According to r2SCAN+rVV10 with HSE06 band edges, Te vacancy in β-As2Te3 (R-3m) (site 6c at 0 0 0.22, in the growth that favours it most) (remark: further charges may be stable) has a formation energy with Fermi level in mid gap of 0.73 eV.

According to r2SCAN+rVV10 with HSE06 band edges, a vacant N site in C2H9BKN (P21/c) has a zero phonon line (hole capture at charge -1) of 3.29 eV, a relaxation energy (hole capture at charge -1) of 1.62 eV, an emission peak if radiative (hole capture at charge -1) of 1.67 eV and an emission width at 300 K (hole capture at charge -1) of 0.92 eV.

At the DD-RSH-CAM level, F on the O site in O3 Sn2 (R-3) (remark: further charges may be stable) shows a transition level above valence band (+1/-1) of 2.47 eV and a transition level below conduction band (+1/-1) of 1.42 eV.

At the DFT (r2SCAN) level, the Pd_Ti + Ti_Pd antisite pair in Pd1 Si1 Ti1 (Pnma) (charge: 0) shows an energy to exchange two nearby atoms of 2.31 eV.

According to r2SCAN with HSE06 band edges, C on O's site in SiO2 (I-42d) (in the growth that favours it most) has a formation energy with Fermi level at valence band top (charge +2) of 2.31 eV, a formation energy with Fermi level at valence band top (charge +1) of 2.58 eV, a formation energy with Fermi level at valence band top (charge 0) of 3.95 eV, a formation energy with Fermi level at valence band top (charge -1) of 9.36 eV and a formation energy with Fermi level at valence band top (charge -2) of 17.05 eV.

At the r2SCAN+rVV10 level, Cl2 H1 U1 (P63/mmc) shows a nearest neighbours (U–H) of 2.26 Å and a nearest neighbours (U–Cl) of 2.88 Å.

At the r2SCAN with HSE06 band edges level, interstitial H in Nb2Pd3Se8 (Pbam) shows a unpaired electrons (charge +1) of 0.00 and a unpaired electrons (charge 0) of 1.

At the DFT (r2SCAN) level, a Cu3Au-type Zr3In(100) slab (ZrIn termination above 2 Zr) shows a work function of 3.65 eV.